Calculated properties

[PET-OMAD-S+D3(BJ) (machine-learned potential)] TaTe4I [P-1, No. 2] (remark: doubtful: it relaxed to a cell whose proportions differ from the given one's by over 8%): E_form = -0.33 eV/atom